* structurally amorphous Ni30Al45C25, melt-quenched: r2SCAN on PBEsol geometries (remark: some light atoms bonded to each other; not fully relaxed; a learned potential made the glass) electronic density of states at the Fermi energy 0.26 states/(eV atom)
* NiSi2 (nickel disilicide) (Fm-3m), random distribution of W on the Ni sublattice, 5.8 per 100 lattice sites, or 17% of the Ni sites: LDA on PBEsol geometries N(EF) 0.24 states/(eV atom)
* RuAl (ruthenium aluminide) (Pm-3m), random distribution of F on the Ru sublattice, 11.8 per 100 lattice sites, or 24% of the Ru sites: LDA on PBEsol geometries (remark: the lattice partly rebuilt itself on relaxing) N(EF) 0.63 states/(eV atom)
* Ir (iridium) (Fm-3m), random distribution of Cu on the Ir sublattice, 5.8 per 100 lattice sites: DFT-PBEsol N(EF) 0.92 states/(eV atom)
* Ni2Al3 intermetallic (P-3m1), freestanding 1.08-nm-diameter nanowire oriented along the [2-1-10] direction, 27 atoms per repeat, as Al16Ni11: RPBE on rescaled r2SCAN geometries N(EF) 0.537 states/(eV atom)
* HfN (hafnium mononitride) (Fm-3m), freestanding 0.8-nm-diameter nanowire oriented along the [110] direction, 14 atoms per repeat, as Hf7N7: RPBE on rescaled r2SCAN geometries (remark: another spin state competes) N(EF) 0.514 states/(eV atom)
* CoSi2 (Fm-3m), randomly placed Cu atoms on Co sites, 12.1 per 100 lattice sites, or 36% of the Co sites: LDA on PBEsol geometries N(EF) 0.25 states/(eV atom)
* NbAs (niobium arsenide) (I41md), isolated 1.13 nm thick (112) slab, 10 atomic layers, unlike faces with the top one Nb-terminated, with 3.2 F atoms/nm² adsorbed in an ordered layer on the top face: RPBE on rescaled r2SCAN geometries (remark: functionals differ widely on its moments) density of states at the Fermi energy per conductor atom 0.622 states/(eV atom)
* AuAl2 (Fm-3m), free-standing 2.97 nm thick (110) film, 14 atomic layers: DFT-r2SCAN N(EF) 0.326 states/(eV atom)
* Nb3Al (triniobium aluminide) (Pm-3n), isolated 0.64 nm thick (111) slab, 9 atomic layers, both faces Al-terminated: RPBE on rescaled r2SCAN geometries N(EF) 0.966 states/(eV atom)
* PtAl2 (platinum dialuminide) (Fm-3m), freestanding 0.82-nm-diameter nanowire oriented along the [100] direction, 18 atoms per repeat, as Al12Pt6: RPBE on rescaled r2SCAN geometries N(EF) 0.363 states/(eV atom)
* TiN (Fm-3m), randomly placed F atoms on N sites, 12.0 per 100 lattice sites, or 24% of the N sites: LDA on PBEsol geometries N(EF) 0.49 states/(eV atom)
* amorphous Rh35Ti65, melt-quenched: LDA on PBEsol geometries (remark: a learned potential made the glass) electronic density of states at the Fermi energy 1.1 states/(eV atom)
* PdSi (palladium monosilicide) (Pnma), isolated 1.38 nm thick (010) slab, 8 atomic layers: PBEsol on rescaled r2SCAN geometries N(EF) 0.315 states/(eV atom)
* Re (rhenium) (P63/mmc), isolated 1.91 nm thick (10-10) slab, 16 atomic layers, both faces Re-terminated and cut 0.80 Å above the next layer: PBEsol + non-self-consistent spin-orbit coupling on rescaled r2SCAN geometries N(EF) 0.763 states/(eV atom)
* HfSi2 (Cmcm), free-standing 3.89 nm thick (010) film, 26 atomic layers, both faces Si-terminated and cut 2.10 Å above the next Hf layer: PBEsol on rescaled r2SCAN geometries N(EF) 0.267 states/(eV atom)
* Al (Fm-3m), randomly placed Hf atoms on Al sites, 2.9 per 100 lattice sites: LDA on PBEsol geometries N(EF) 0.42 states/(eV atom)
* TiSi2 (Fddd), randomly placed Ag atoms on Ti sites, 11.9 per 100 lattice sites, or 36% of the Ti sites: DFT-PBEsol N(EF) 0.38 states/(eV atom)
* TaC (tantalum monocarbide) (Fm-3m), freestanding 0.42-nm-diameter nanowire oriented along the [110] direction, 4 atoms per repeat, as Ta2C2: RPBE on rescaled r2SCAN geometries N(EF) 0.346 states/(eV atom)
* RuSi (ruthenium monosilicide) (Pm-3m), isolated 2.27 nm thick (110) slab, 11 atomic layers: RPBE on rescaled r2SCAN geometries N(EF) 0.231 states/(eV atom)
* Ta2N (ditantalum nitride) (P-3m1), isolated 0.47 nm thick (01-11) slab, 6 atomic layers, both faces Ta-terminated and cut 0.18 Å above the next N layer: PBEsol on rescaled r2SCAN geometries N(EF) 0.581 states/(eV atom)
* Al3Sc (Pm-3m), randomly placed Pd atoms on Al sites, 12.0 per 100 lattice sites, or 16% of the Al sites: LDA on PBEsol geometries N(EF) 0.44 states/(eV atom)
* NiAl (nickel monoaluminide) (Pm-3m), random distribution of Cl on the Ni sublattice, 11.8 per 100 lattice sites, or 24% of the Ni sites: DFT-PBEsol (remark: the lattice partly rebuilt itself on relaxing; a cell changed shape, which a film might not allow) N(EF) 0.33 states/(eV atom)
* amorphous Ru24Ta36N40, melt-quenched: LDA on PBEsol geometries (remark: not fully relaxed; a learned potential made the glass) electronic density of states at the Fermi energy 0.40 states/(eV atom)